Ni2CoMo3Si3(100) surface (Imm2), 5.5 Å film
functional: HSE12
density of states within about 0.2 eV of the Fermi level: 0.443 states/eV per atom

Ru2WV3(010) surface (Cmmm), 12.7 Å film
functional: HSEsol
density of states within about 0.2 eV of the Fermi level: 0.447 states/eV per atom

Al4Mg2Sr3(010) surface (C2/m), 9.6 Å film
functional: DFT-PBEsol
density of states within about 0.2 eV of the Fermi level: 0.628 states/eV per atom

La3Pd, (100) film, about 7 Å thick
functional: HSE12s
density of states within about 0.2 eV of the Fermi level: 1.077 states/eV per atom